According to mBEEF, Co2Pt (space group Pnma) (remark: doubtful: it includes the strain energy of another functional's geometry) has a heat of formation of -0.19 eV atom⁻¹.